DFT results

r2SCAN+rVV10 predicts that a shorted capacitor of tetragonal (P4mm) PbZr0.5Ti0.5O3 (001) between O-ended IrO2(101) electrodes (11 cation planes thick, ending in PbO, ordered alloy, rutile IrO2 strained to fit the film, single domain, at the interface that the polarization points toward) (remark: not checked against measurements; the electrode is strained by up to 5.9%; an interface reacted) has a Pb(film)–O(electrode) contacts per unit interface area of 8.4 per nm², a minimum Pb(film)–O(electrode) interatomic distance d_min of 2.30 angstrom, a mean separation of film Pb and electrode O atoms in contact across the interface of 2.40 angstrom, an O(film)–Ir(electrode) contacts per unit interface area of 1.0 per nm², a minimum O(film)–Ir(electrode) interatomic distance d_min of 2.45 angstrom and a mean separation of film O and electrode Ir atoms in contact across the interface of 2.45 angstrom.